Calculated properties

Al5P2AsSb2 in No. 8 by DFT (r2SCAN) => a 7.091 Å, unit-cell edge length b 4.094 Å, unit cell dimension c 16.96 Å
Zr4BTe4 in No. 12, (010) surface, 5.6 Å thick by N12 => work function Φ 3.73 eV
KNaZnO2 in No. 15, (001) surface, 8.9 Å thick by hybrid DFT (HSE06) => CBM depth below vacuum 1.50 eV
BaSn2Ge2 in No. 139 by DFT-PBEsol => bulk modulus 46 GPa
W2TiVO8 in No. 44, (100) surface, 10.1 Å thick by DFT (r2SCAN) (remark: doubtful: it includes the strain energy of another functional's geometry) => γ_surf 0.87 J m⁻²
TiNbSi in P-62m, (10-10) surface, 5.9 Å film by HISS+SOC => work function Φ 3.91 eV
Sc3RuPd2 in No. 123 by r²SCAN-L (remark: doubtful: it includes the strain energy of another functional's geometry) => E_form -0.81 eV per atom
As3Se4 in No. 166, two-dimensional crystal, N = 2 layers by r²SCAN+D3(BJ) => work function Φ 4.49 eV
MgIrAgIn in No. 216, (110) surface, 9.1 Å thick by hybrid DFT (HSE06) => calculated bandgap energy 0.00 eV
Ti5CrRh4 in No. 123, (110) surface, 6.3 Å thick by DFT-PBEsol => work function Φ 4.30 eV
MgZnSi2P4 in I-4, Ga substituting for Zn, 1 in 5 by optB88-vdW => calculated largest spacing between adjacent energy levels near the Fermi level 1.343 eV, calculated electronic gap between occupied and empty levels 0.000 eV
ZrCuGaGe in No. 129, neutral copper-on-zirconium antisite defect, 32-atom supercell, referenced to the pure elements by DFT (LDA) (remark: doubtful: it includes the strain energy of another functional's geometry) => defect formation enthalpy ΔHf 3.18 eV
HfZr2Fe7Co2 in C2 by DFT-PBEsol => E_form -0.25 eV per atom
Fe3Co3Pt2Ni2 in P4mm, neutral Co-on-Pt antisite (next to 8 Ni and 4 Pt), 40-atom cell by DFT (r2SCAN) => mean density of states in a window of roughly ±0.4 eV centred on EF 0.582 states/eV per atom, spin polarization near the Fermi level -54.89 %, cell spin magnetic moment 68.63 μB, maximum atom-resolved spin moment 3.179 μB
K2Sn2S5 in No. 15 by DFT (r2SCAN) => calculated largest spacing between adjacent energy levels near the Fermi level 1.857 eV, calculated electronic gap between occupied and empty levels 1.857 eV [measured: band gap 2.36 eV (monoclinic)]
BaTiO3 in C2221, Y substituting for Ba (site 1 of 2), 1 in 6 by DFT-PBEsol (remark: doubtful) => cell spin magnetic moment 0.390 μB, maximum atom-resolved spin moment 0.150 μB
MgPtIn in I4mm, (100) surface, 8.7 Å film by DFT-PBEsol => γ_surf 1.29 J m⁻²
PtCuZn3 in No. 15, (001) surface, 4.3 Å thick by DFT (r2SCAN) => γ_surf 1.13 J m⁻²
Hg2ZnO3 in No. 36 by HISS => calculated bandgap energy 0.70 eV
InGaAs2 in No. 146, neutral native arsenic interstitial, 32-atom supercell, referenced to the pure elements by hybrid DFT (HSE06) (remark: doubtful: it includes the strain energy of another functional's geometry) => defect formation enthalpy ΔHf 2.38 eV
Ca8Y in No. 139, neutral oxygen interstitial, 27-site supercell by hybrid DFT (HSE06) => mean density of states in a window of roughly ±0.4 eV centred on EF 0.854 states/eV per atom
Sn5Ge5Si2 in Pm, C substituting for Ge (next to 2 Ge and 2 Sn), 1 in 10 by DFT (r2SCAN) => ΔE_sub 3.30 eV
B6N3P2As in P3m1 by hybrid DFT (HSE06) => mean density of states in a window of roughly ±0.4 eV centred on EF 0.012 states/eV per atom
La4YGa5 in No. 123, (101) surface, 7.2 Å thick by HSE12s => work function Φ 3.33 eV
Mg2Cd2Se3Te in No. 5, copper atom occupying a cadmium lattice site, Cu doping level: 12.5% by DFT (LDA) => calculated largest spacing between adjacent energy levels near the Fermi level 1.093 eV, calculated electronic gap between occupied and empty levels 0.000 eV
Zr2Mo3Ge4 in No. 14, (100) surface, 12.8 Å thick by HSEsol => calculated bandgap energy 0.00 eV
CrNi14Cu in No. 123 by DFT-PBEsol => a 4.915 Å, unit cell dimension c 6.922 Å
Zr3Te2 in No. 139, neutral tellurium-site vacancy, 25-site supercell, μ_Zr at the Zr-rich limit by HSE06+D3(BJ) (remark: doubtful: it includes the strain energy of another functional's geometry) => defect formation enthalpy ΔHf 2.21 eV
Bi2FeAlO6 in No. 148, neutral aluminum-on-iron antisite defect, 40-site supercell by r²SCAN+rVV10 (remark: not the ground state) => calculated largest spacing between adjacent energy levels near the Fermi level 1.627 eV, calculated electronic gap between occupied and empty levels 1.627 eV
Zr4PtGa in No. 124 by PET-OMat-S (machine-learned potential) => Voigt–Reuss–Hill shear modulus 36.42 GPa, Young's modulus E in the Hill approximation 98.50 GPa, c11 161.4 GPa, c12 97.47 GPa, c13 71.95 GPa, c33 194.4 GPa
SnBiSe in P3m1, sheet, 1 layer by DFT (LDA) (remark: doubtful) => work function Φ 3.74 eV
Zn2SnS4 in No. 111 by PET-MAD-S 1.6 (machine-learned potential) => bulk modulus 49 GPa